{"formula": "CaYMgZn", "sg": "P4mm", "xc": "DFT-r2SCAN", "states at the Fermi level [per eV per atom]": 0.68}
{"formula": "Ag2CrTe4", "sg": "Imma", "xc": "r2SCAN+rVV10", "states at the Fermi level [per eV per atom]": 0.52}
{"formula": "Zr3ZnIn", "sg": "P21/m", "xc": "DFT-r2SCAN", "states at the Fermi level [per eV per atom]": 0.57}
{"formula": "CrNi7As2Te2", "sg": "I4/mmm", "xc": "DFT-r2SCAN", "states at the Fermi level [per eV per atom]": 0.92}
{"formula": "Pt2AuIn", "sg": "P4/mmm", "xc": "DFT-r2SCAN", "states at the Fermi level [per eV per atom]": 0.20}
{"formula": "Hf3CoGa3", "sg": "C2/m", "xc": "DFT-r2SCAN", "states at the Fermi level [per eV per atom]": 0.55}
{"formula": "Ba3PtAu", "sg": "Cmmm", "xc": "DFT-r2SCAN", "states at the Fermi level [per eV per atom]": 0.79}
{"formula": "V2Mo4Al3C3", "sg": "C2/c", "xc": "DFT-r2SCAN", "states at the Fermi level [per eV per atom]": 0.69}
{"formula": "TiFeIr4Zn2", "sg": "P4/mmm", "xc": "DFT-r2SCAN", "states at the Fermi level [per eV per atom]": 0.18}
{"formula": "LaPd2SnP", "sg": "P4/nmm", "xc": "DFT-r2SCAN", "states at the Fermi level [per eV per atom]": 0.38}
{"formula": "ScZrFeCo", "sg": "P4mm", "xc": "DFT-r2SCAN", "states at the Fermi level [per eV per atom]": 0.41}
{"formula": "Ti4CuSnC2", "sg": "P-6m2", "xc": "DFT-r2SCAN", "states at the Fermi level [per eV per atom]": 0.57}
{"formula": "SrMg11Al", "sg": "C2/m", "xc": "DFT-r2SCAN", "states at the Fermi level [per eV per atom]": 0.40}
{"formula": "Ta2FeIr9", "sg": "P4/mmm", "xc": "DFT-r2SCAN", "states at the Fermi level [per eV per atom]": 0.53}
{"formula": "HfTi2AuN", "sg": "P4/mmm", "xc": "DFT-r2SCAN", "states at the Fermi level [per eV per atom]": 0.45}
{"formula": "PbBi6O12", "sg": "R-3", "xc": "DFT-r2SCAN", "states at the Fermi level [per eV per atom]": 0.47}
{"formula": "Sm8CrTe13Cl", "sg": "Cmc21", "xc": "r2SCAN+rVV10", "states at the Fermi level [per eV per atom]": 0.049}
{"formula": "SrRuSb2", "sg": "P4/nmm", "xc": "r2SCAN+rVV10", "states at the Fermi level [per eV per atom]": 0.39}
{"formula": "CaLa5", "sg": "P-62m", "xc": "DFT-r2SCAN", "states at the Fermi level [per eV per atom]": 1.47}
{"formula": "YbZn2P2", "sg": "P-3m1", "xc": "DFT-r2SCAN", "states at the Fermi level [per eV per atom]": 0.15}
{"formula": "Y2FeCuC", "sg": "P4/mmm", "xc": "DFT-r2SCAN", "states at the Fermi level [per eV per atom]": 0.40}
{"formula": "Zr2IrPt3Si4", "sg": "P-4m2", "xc": "DFT-r2SCAN", "states at the Fermi level [per eV per atom]": 0.16}
{"formula": "Sr2Rh2As", "sg": "C2/c", "xc": "DFT-r2SCAN", "states at the Fermi level [per eV per atom]": 0.15}
{"formula": "Y3PdCd3Ge2", "sg": "P-62m", "xc": "DFT-r2SCAN", "states at the Fermi level [per eV per atom]": 0.27}
{"formula": "Ni3ZrS3", "sg": "R-3", "xc": "DFT-r2SCAN", "states at the Fermi level [per eV per atom]": 0.23}
{"formula": "Pd2HfIn", "sg": "Fm-3m", "xc": "DFT-r2SCAN", "states at the Fermi level [per eV per atom]": 0.55}
{"formula": "Hf2ZrPt9", "sg": "P4/mmm", "xc": "DFT-r2SCAN", "states at the Fermi level [per eV per atom]": 0.053}
{"formula": "Cs2Cu2NbTe4", "sg": "C222", "xc": "r2SCAN+rVV10", "states at the Fermi level [per eV per atom]": 0.23}
{"formula": "AgMnSeF2", "sg": "P4/mmm", "xc": "DFT-r2SCAN", "states at the Fermi level [per eV per atom]": 0.23}
{"formula": "V4C", "sg": "I41/amd", "xc": "DFT-r2SCAN", "states at the Fermi level [per eV per atom]": 0.51}
{"formula": "Rh2Pt6Zn", "sg": "P42/mnm", "xc": "DFT-r2SCAN", "states at the Fermi level [per eV per atom]": 1.02}
{"formula": "HfPd14In", "sg": "P4/mmm", "xc": "DFT-r2SCAN", "states at the Fermi level [per eV per atom]": 0.84}